First-principles data

Q: What does HSE give for hexagonal BeNaSb [No. 194]?
A: The computed E_gap is 1.46 eV.

Q: What does TPSSh give for orthorhombic Au2KRbSSe [No. 38] (-0.5% biaxial strain in the (001) plane)?
A: The computed E_gap is 2.63 eV.

Task: estimate the LC-ωPBE result for tetragonal Al4Ga3Sb7 [No. 119].
Answer: computed E_gap 5.47 eV

Task: estimate the WC result for Mg2ZnCdPt2O8 [Imm2] (+1% uniaxial strain along [010], other dimensions held).
Answer: computed E_gap 0.90 eV

Task: estimate the HSE12s+SOC result for orthorhombic C2VW2 [No. 71].
Answer: computed E_gap 0.00 eV

Q: What does OFR2 give for orthorhombic AlLuMgO4 [No. 74]?
A: The computed E_gap is 3.08 eV.

Task: estimate the GGA-PBEsol result for monoclinic Al2As3PSr3 [No. 5] (+2.4% uniaxial strain along [100]).
Answer: computed E_gap 1.09 eV

Q: What does HSE give for orthorhombic NbNi2 [No. 71] (+3.6% biaxial strain in the (001) plane, other dimensions held)?
A: The computed E_gap is 0.00 eV.